monoclinic HfMoO5 (space group Pm, no. 6), biaxially strained by +1.5% in the (001) plane
functional: DFT (PBEsol)
remark: doubtful
mean electron mass: 1.05 electron masses

trigonal Cs5RbI6 (space group P-3m1, no. 164)
functional: PBE+D3(BJ)
mean electron mass: 0.35 electron masses

orthorhombic ordered Mo0.75W0.25S2 (space group Imm2, no. 44)
functional: rev-vdW-DF2
remark: doubtful
mean electron mass: 0.61 electron masses

monoclinic ordered Mg0.5Zn0.5O (space group C2/m, no. 12)
functional: DFT (r2SCAN)
mean electron mass: 0.30 electron masses